First-principles data

CuGeAsSe (space group R3m), neutral Se interstitial, 28-atom cell, from the pure elements | r2SCAN | ΔEf: 2.26 eV
monoclinic ZnRhCa (space group C2/m, no. 12), neutral Ca vacancy, 36-atom supercell, referenced to the pure elements | MACE-MPA-0 (machine-learned potential) | ΔEf: 1.35 eV
monoclinic SnSi6 (space group C2/m, no. 12), neutral H in an interstitial position, in the silicon-rich limit, using a cell of 42 atoms | r2SCAN+SOC (remark: doubtful: it includes the strain energy of another functional's geometry) | ΔEf: 1.59 eV
HgZn2SeTe2 (space group P1), neutral Se vacancy (site 1 of 2), 24-atom cell, from the pure elements | HSE06 (remark: doubtful: it includes the strain energy of another functional's geometry) | ΔEf: 2.09 eV
cubic Cr4CoCuS8 (space group F-43m, no. 216), neutral S vacancy (next to 3 Cr and 1 Cu), 28-atom supercell, referenced to the pure elements | r2SCAN | ΔEf: 2.40 eV
La2MnRh4Ge3 (space group P-4m2), neutral Rh vacancy (site 2 of 3), 30-atom cell, from the pure elements | PBEsol (remark: not the ground state) | ΔEf: 2.12 eV
PbCdSn2Te4 (space group P2/m), neutral Sn vacancy (site 1 of 2), 32-atom cell, from the pure elements | r2SCAN (remark: doubtful) | ΔEf: 0.69 eV
trigonal Mg3Ca4H14 (space group P31m, no. 157), neutral Mg vacancy, 63-atom supercell, referenced to the pure elements | rSCAN (remark: doubtful: it includes the strain energy of another functional's geometry) | ΔEf: 2.83 eV
tetragonal AlYLa14 (space group P4/mmm, no. 123), neutral La vacancy (site 1 of 5), 32-atom supercell, referenced to the pure elements | r2SCAN+rVV10+SOC | ΔEf: 1.35 eV
orthorhombic ordered InP0.875As0.125 (space group Pmmm, no. 47), neutral P self-interstitial, 32-atom supercell, referenced to the pure elements | r2SCAN | ΔEf: 0.79 eV
trigonal LuRb3P2O8 (space group P-3m1, no. 164), neutral Rb vacancy (7-fold site), 42-atom supercell, referenced to the pure elements | MACE-MPA-0 (machine-learned potential) | ΔEf: 2.48 eV
monoclinic Sn4PbSe5 (space group C2/m, no. 12), neutral H in an interstitial position, 30-atom supercell, referenced to the pure elements | r2SCAN | ΔEf: 1.25 eV
monoclinic HPbOI (space group C2/m, no. 12), neutral F in an interstitial position, 32-atom supercell, referenced to the pure elements | rVV10 (remark: doubtful: the cell, or its vacuum, may be too small for this result) | ΔEf: -1.44 eV
rhombohedral ZnB2CrO6 (space group R-3, no. 148), neutral Zn-on-Cr antisite, 40-atom supercell, referenced to the pure elements | r2SCAN | ΔEf: 4.42 eV
trigonal W3TaSSe7 (space group P3m1, no. 156), neutral Ta-on-W antisite (site 1 of 3), 36-atom supercell, referenced to the pure elements | r2SCAN+rVV10 | ΔEf: -0.82 eV
tetragonal ordered Ta0.5Nb0.5SiP (space group P4mm, no. 99), neutral P vacancy (next to 1 Nb, 4 P and 4 Ta), 24-atom supercell, referenced to the pure elements | r2SCAN | ΔEf: 2.52 eV
cubic InNi4Y (space group F-43m, no. 216), neutral In vacancy, 24-atom supercell, referenced to the pure elements | PET-OMat-S (machine-learned potential) | ΔEf: 1.39 eV
rhombohedral Ir3RuO8 (space group R-3, no. 148), neutral Ir vacancy, 24-atom supercell, referenced to the pure elements | r2SCAN | ΔEf: 3.66 eV
tetragonal SnPt6Mg (space group P4/mmm, no. 123), neutral Pt vacancy (next to 2 Mg, 8 Pt and 2 Sn), 32-atom supercell, referenced to the pure elements | rev-vdW-DF2 (remark: doubtful: it includes the strain energy of another functional's geometry) | ΔEf: 1.34 eV
tetragonal Al2CuPd (space group P4/mmm, no. 123), neutral Cu-on-Pd antisite, 32-atom supercell, referenced to the pure elements | r2SCAN+rVV10 | ΔEf: 1.47 eV
trigonal Ga2MnMo3C2 (space group P3m1, no. 156), neutral N in an interstitial position, 32-atom supercell, referenced to the pure elements | r2SCAN | ΔEf: 0.45 eV
orthorhombic ordered In0.6Ga0.2Al0.2Sb (space group Imm2, no. 44), neutral Ga-on-Sb antisite (site 3 of 5), 30-atom supercell, referenced to the pure elements | SevenNet-0+D3(BJ) (machine-learned potential) | ΔEf: 0.68 eV
monoclinic NbCaSi2O7 (space group C2, no. 5), neutral O vacancy (site 2 of 4), 33-atom supercell, referenced to the pure elements | HSE06 (remark: doubtful: it includes the strain energy of another functional's geometry) | ΔEf: 5.08 eV
monoclinic CrCuBaTe3 (space group P2_1/m, no. 11), neutral Te self-interstitial, 24-atom supercell, referenced to the pure elements | PET-OMat-S (machine-learned potential) | ΔEf: 0.79 eV